Calculated properties

## In7NP6 in Cm, Si substituting for P (site 3 of 3), 1 in 12
DFT-PBEsol results
substitutional energy: 1.68 eV

## BeHgS₂ in P4̄m2, Al_{Hg} center, on 1 of 8 sublattice sites
PET-OMat-S (machine-learned potential) results
substitutional energy: -1.70 eV

## Zr₄BTe₄ in C2/m, P_{Te} center (4-fold site), on 1 of 12 sublattice sites
DFT (LDA) results
remark: doubtful: it includes the strain energy of another functional's geometry
substitutional energy: 0.57 eV

## ordered GaP₀.₁₂₅As₀.₈₇₅ in P2, Cd_{Ga} center (site 3 of 4), on 1 of 16 sublattice sites
DFT-PBEsol results
remark: doubtful
substitutional energy: 1.08 eV

## ordered Ga₀.₅Al₀.₅Sb in I4̄2d, B_{Al} center, on 1 of 10 sublattice sites
GAM results
remark: doubtful: it includes the strain energy of another functional's geometry
substitutional energy: 1.05 eV

## CaAuIn₂ in Cmcm, Na_{Ca} center, on 1 of 8 sublattice sites
SevenNet-l3i5 (machine-learned potential) results
substitutional energy: 0.96 eV

## delta-Al3Ni2 in P-3m1, Pt substituting for Ni, 1 in 12
MACE-MPA-0 (machine-learned potential) results
substitutional energy: -0.76 eV

## TiFe3C in Pm-3m, W substituting for Ti, 1 in 8
vdW-DF-cx results
remark: doubtful: it includes the strain energy of another functional's geometry
substitutional energy: 1.46 eV

## Mg₅Sb in Cmmm, Mn_{Mg} center (site 2 of 3), on 1 of 30 sublattice sites
DFT-PBEsol results
substitutional energy: 0.99 eV

## Mg2Cd3S5 in R-3m, Al substituting for Cd (site 2 of 2), 1 in 9
PET-MAD-S 1.6 (machine-learned potential) results
substitutional energy: -0.92 eV

## MoRuCoAl₉ in R3, Fe_{Co} center, on 1 of 4 sublattice sites
DFT-PBEsol results
substitutional energy: 0.23 eV

## WAl12 in Im-3, Na substituting for Al, 1 in 24
DFT-HSE06 results
substitutional energy: 1.87 eV

## CuAuSn in I4/mmm, Pd substituting for Cu, 1 in 10
DFT-PBEsol results
substitutional energy: -0.65 eV

## Li₇TaO₆ in R3, Se_{O} center (6-fold site), on 1 of 24 sublattice sites
DFT-HSE06 results
substitutional energy: 4.18 eV

## Sr2LaCoMnO7 in I4mm, N substituting for O (next to 1 Co and 1 Mn), 1 in 28
DFT-r2SCAN results
remark: doubtful: it includes the strain energy of another functional's geometry
substitutional energy: 3.79 eV

## Pt₄SSe₅Te₂ in P3m1, Cl_{Se} center (site 1 of 5), on 1 of 15 sublattice sites
r²SCAN+rVV10 results
substitutional energy: 0.26 eV

## TaNi3 in P63/mmc, Nb substituting for Ta, 1 in 6
r²SCAN+SOC results
substitutional energy: 0.24 eV

## CuGa4Al in I4/mcm, Sn substituting for Al, 1 in 4
DFT-PBEsol results
substitutional energy: 0.62 eV

## double perovskite strontium aluminum tantalate, Sb_{Al} center, on 1 of 4 sublattice sites
LAK results
remark: doubtful: it includes the strain energy of another functional's geometry
substitutional energy: 8.02 eV

## CaPd₆Sn₆ in C2/m, Sb_{Sn} center (site 2 of 3), on 1 of 12 sublattice sites
PET-OMat-S (machine-learned potential) results
substitutional energy: 0.34 eV

## chalcopyrite ZnGeSb2 in I-42d, Sn substituting for Sb, 1 in 16
SOGGA11 results
remark: doubtful: it includes the strain energy of another functional's geometry
substitutional energy: 0.04 eV

## Ca₂Al₂O₅ (dicalcium aluminate) in Ima2, Se_{O} center (site 3 of 3), on 1 of 20 sublattice sites
DFT-r2SCAN results
substitutional energy: 4.74 eV

## AgIBr₂ in C2/m, Hg_{Ag} center, on 1 of 8 sublattice sites
DFT-HSE06 results
remark: doubtful
substitutional energy: 0.71 eV

## B₄N₃P in Amm2, C_{P} center, on 1 of 8 sublattice sites
MACE-MPA-0 (machine-learned potential) results
substitutional energy: -2.17 eV

## orpiment (diarsenic trisulfide) in P2₁/c, Bi_{As} center (site 2 of 2), on 1 of 16 sublattice sites
r²SCAN+D3(BJ) results
substitutional energy: -0.31 eV

## WTiC2 in P31m, Nb substituting for Ti (3-fold site), 1 in 9
PET-OMat-S (machine-learned potential) results
substitutional energy: 0.10 eV

## Sc4Al3N7 in C2/m, Ge substituting for Al (site 1 of 2), 1 in 9
SevenNet-0 (machine-learned potential) results
substitutional energy: 2.55 eV

## In₂Al₃PAs₄ in I4̄m2, Si_{As} center (site 1 of 2), on 1 of 12 sublattice sites
DFT-PBEsol results
substitutional energy: 1.74 eV

## Ca₃Ni₂Zn₂Sb₄ in P3̄m1, Cu_{Zn} center, on 1 of 6 sublattice sites
optPBE-vdW results
remark: doubtful: it includes the strain energy of another functional's geometry
substitutional energy: 0.31 eV

## Ge₇S₂Te₅ in Cm, As_{Te} center (site 3 of 5), on 1 of 15 sublattice sites
vdW-DF results
remark: doubtful: it includes the strain energy of another functional's geometry
substitutional energy: 0.83 eV

## MgZnSi₂P₄ in I4̄, Sn_{P} center, on 1 of 16 sublattice sites
DFT-PBEsol results
remark: doubtful
substitutional energy: 2.14 eV

## SrLa₅Au₆ in C2/m, Ag_{Au} center (next to 6 Au, 6 La and 2 Sr), on 1 of 18 sublattice sites
r²SCAN+rVV10 results
substitutional energy: 1.14 eV